DFT results

Formula; Case; Method; Remark; Result
interstitial O near the interface of amorphous HfO2 on amorphous InGa3Zn2O8; 0.7 Å into the amorphous HfO2 from interface 1, bonded to 1 O at charge +2, bonded to 2 Hf + 2 Zn at charge -2; TASK; "one site in one model; the glass itself may hold the carrier; not converged with the cell's size; its depth differs with its charge; the same calculation in HSE06 missed its lab check"; ε(+2/+1) − E_VBM, a-InGa₃Zn₂O₈ 0.67 eV
Cu_Ga near the a-Al₂O₃/a-InGa₃Zn₂O₈ interface; at a depth of 0.4 Å in amorphous InGa₃Zn₂O₈ from interface 1, 4-fold coordinated by O; TASK; "one site in one model; one charge is only metastable; includes a wider rearrangement of the stack"; ε(+1/0) − E_VBM, a-InGa₃Zn₂O₈ -1.34 eV